formula & symmetry & system & theory & electron effective mass m* [m0] \\
\hline
trigonal Sc2S3 & P-3m1, trigonal & 2D sheet, number of layers: 2 & r2SCAN+D3(BJ) & 0.82 \\